First-principles data

At the SOGGA level, MgZn$_{2}$S$_{2}$Se (Imm2) shows a K$_{0}$ of 68 GPa.
At the DFT-r2SCAN level, a neutral Nb monovacancy (V$_{Nb}$) in NbIn (I4/mmm) (24-atom cell) shows a DOS within ~0.4 eV of E$_{F}$ of 0.579 states/eV per atom.
At the DFT-HSE06 level, a Ge substitutional on Ga (Ge$_{Ga}$) in NbZn$_{2}$Ga (P4/mmm) (1 in 8) shows a DOS within ~0.4 eV of E$_{F}$ of 0.183 states/eV per atom.
At the DFT-HSE06 level, Sc2CuGa2 (P4/mbm) shows a DOS within ~0.4 eV of E$_{F}$ of 0.494 states/eV per atom.
According to optB88-vdW, neutral antisite S on the Se sublattice (S$_{Se}$) (site 5 of 5) in Hf$_{2}$TaSSe$_{5}$ (P3m1) (36-atom cell, from the pure elements) (remark: doubtful: it includes the strain energy of another functional's geometry) has a formation enthalpy of -0.8 eV.
According to r2SCAN+SOC, Si substituting for Ge in Ca3Ru4Ge4 (I-43m) (1 in 12) has a DOS within ~0.4 eV of E$_{F}$ of 0.487 states/eV per atom.
At the SCAN+rVV10 level, Sn$_{4}$PtS$_{3}$Se$_{7}$ (Cm) (remark: doubtful: differences from other cells or methods may come from unequal k-meshes, smearings or other settings) shows a harmonic mean of the directional hole effective masses of 0.630 m_0.
At the DFT (LDA) level, Ca$_{4}$AgAu$_{3}$Pb$_{8}$ (I$\bar{4}$2m) shows a DOS within ~0.4 eV of E$_{F}$ of 0.471 states/eV per atom.
According to DFT-HSE06, the (100) surface of Cu2Zn3 (Fdd2) (8.7 Å film) has a WF of 4.5 eV.
According to DFT-r2SCAN, a neutral S monovacancy (V$_{S}$) (next to 3 In) in In$_{3}$GaSeS$_{3}$ (Pm) (32-atom cell, from the pure elements) has a formation enthalpy of 2.5 eV.
According to DFT-PBEsol, KV2Br3Cl3 (Cm) has a DOS within ~0.4 eV of E$_{F}$ of 0.666 states/eV per atom, a spin polarisation of the electronic states near the Fermi level of 100 %, a largest local spin magnetic moment μ$_{spin}$ of 2.163 Bohr magnetons and a mixing enthalpy with respect to P$\bar{3}$1m KV$_{2}$Cl$_{6}$ and P$\bar{3}$1m KV$_{2}$Br$_{6}$ of 0.769 meV atom⁻¹.
At the DFT-r2SCAN level, a (100)-oriented Sr$_{2}$Cu$_{2}$CoO$_{2}$S$_{2}$ surface (I4/mmm) (3.8 Å film) shows a total magnetic moment per atom of 0.3 μB per atom.
At the DFT-r2SCAN level, a (110)-oriented B19 TiPt surface (8.2 Å film) shows an average nearest-neighbor distance of 2.550 angstrom, a separation of the film's two opposite outermost atomic planes of 6.908 angstrom and a closest atom–atom distance of 2.456 angstrom.
According to r2SCAN+rVV10, Mo substituting for Cd in wurtzite CdS (P63mc) (1 in 18) (remark: doubtful: the run may have ended in a false, metastable or unconverged electronic or spin state) has a calculated max. energy gap near E$_{F}$ of 1.786 eV and a calculated E$_{LUMO}$ − E$_{HOMO}$ of 0.000 eV. Experiment gives undoped CdS (wurtzite, P63mc) a band gap of 2.45 eV.
At the DFT-HSE06 level, a (100) film of YbRu2Si2 (about 8 Å thick, with Au for the outermost Ru) shows a DOS within ~0.2 eV of E$_{F}$ of 0.439 states/eV per atom.
According to DFT-r2SCAN, a S substitutional on Cl (S$_{Cl}$) in ZnN$_{4}$H$_{8}$Cl$_{2}$ (C2/m) (1 in 6) (remark: doubtful: the cell isn't fully relaxed) has an energy of substitution of 3.1 eV.